DFT results

EuPb (space group P4/mmm) by r²SCAN => energy of formation -0.71 eV per atom
Ta2NbW3 intermetallic (space group #65) by r²SCAN => energy of formation -0.08 eV per atom
PdPt3In4 intermetallic (space group #146) by r²SCAN => energy of formation -0.55 eV per atom
strontium cobalt silicide (SrCoSi2) (space group #63) by r²SCAN => energy of formation -0.47 eV per atom
ZnGa6Sn intermetallic (space group #123) by r²SCAN => energy of formation 0.17 eV per atom
IrBrCl6 (space group #15) by r²SCAN+rVV10 => energy of formation -0.44 eV per atom
lanthanum ruthenium iridium boride (La2Ru4IrB4) (space group #69) by r²SCAN => energy of formation -0.58 eV per atom
Sc2Co2Ni15 intermetallic (space group #166) by r²SCAN => energy of formation -0.13 eV per atom
Li7N2Br (space group #65) by r²SCAN => energy of formation -0.71 eV per atom
UCoSbH2 (space group #194) by r²SCAN => energy of formation -0.40 eV per atom
ReGaGe (space group I4mm) by r²SCAN => energy of formation -0.04 eV per atom
Hf3Ag5 intermetallic (space group #123) by r²SCAN => energy of formation 0.00 eV per atom